DFT results

Within MACE-MPA-0 (machine-learned potential), AlFeRuTa (F$\bar{4}$3m, #216) is found to have a bulk modulus K of 264 GPa.
Within MACE-MPA-0 (machine-learned potential), Bi2Te3O10 (C2/c) (remark: doubtful: it relaxed to a cell whose proportions differ from the given one's by over 8%) is found to have a bulk modulus K of 24 GPa.
InGa4P4Sb (Imm2) was studied in PET-MAD-S 1.6+D3(BJ) (machine-learned potential), where its bulk modulus K equals 71 GPa.
Within GFN1-xTB (tight binding), Bi4SeSTe4 (C2/m) (C2/m order with 100% unlike pairs) is found to have a bulk modulus K of 57 GPa.
Within DFT-PBEsol, Sc$_4$GaC$_2$Pb (P$\bar{6}$m2, #187) is found to have a bulk modulus K of 95 GPa.
Mg2NiLi (Fm-3m) was studied in DFT (LDA), where its bulk modulus K equals 71 GPa.
Within DFT-PBEsol, BeNa$_2$GeP$_2$ (P3m1, #156) is found to have a bulk modulus K of 47 GPa.
Al$_3$CoAg$_2$ (P3m1, #156) was studied in EAM (force field) (remark: doubtful: it relaxed to a cell whose proportions differ from the given one's by over 8%), where its bulk modulus K equals 109 GPa.
AgCa2GaTe4 (I-42m) was studied in MACE-MPA-0 (machine-learned potential), where its bulk modulus K equals 30 GPa.
Pb$_3$Cd$_3$Se$_2$Te$_4$ (Cm, #8) was studied in MACE-MPA-0 (machine-learned potential), where its bulk modulus K equals 17 GPa.
Within PET-OMat-S (machine-learned potential), Al$_2$RhRu$_2$Ti (P4mm, #99) is found to have a bulk modulus K of 194 GPa.
Within PET-OMat-S (machine-learned potential), Eu6FeCoC8 (P-1) is found to have a bulk modulus K of 74 GPa.